Computed values

r²SCAN gives La segregated at the Σ9 (221)[11̄0] symmetric tilt grain boundary in bcc Mo (substituting for Mo 1.8 Å from the boundary plane, one solute atom per 0.89 nm²) (remark: this method missed its lab check) a solute segregation energy, referenced to a substitutional site in bulk Mo (negative values favour segregation) of -1.54 eV.